A freestanding NW (wire axis ∥ [100], D = 2.04 nm) of MoSi2 (I4/mmm) (78 atoms per unit cell, composition Mo26Si52, T = 300 K, transport along the wire axis) was studied in PBEsol on rescaled r²SCAN geometries (remark: not checked against measurements; functionals differ widely on its moments; its moments gain little, and may vanish with more k-points), where its conductance in the ballistic limit equals 14.1 G₀, its ballistic Landauer conductance per cross-sectional area G/A equals 0.336 ×10¹⁵ S/m², its area-normalized ballistic conductance relative to bulk equals 2.85 and its conductivity relative to bulk at the same constant relaxation time equals 1.27. Within DFT (PBEsol), a freestanding NW (wire axis ∥ [0001], D = 1.34 nm) of Co (P6_3/mmc) (54 atoms/cell, 300 K, I ∥ wire axis) (remark: not checked against measurements; a lower magnetic state may have been missed; the k-mesh may miscount a channel) is found to have a ballistic conductance at -0.2 eV relative to the Fermi level of 15.8 G₀, a ballistic conductance at -0.1 eV relative to the Fermi level of 19.4 G₀, a ballistic conductance at +0.1 eV relative to the Fermi level of 15.0 G₀ and a ballistic conductance at +0.2 eV relative to the Fermi level of 16.6 G₀.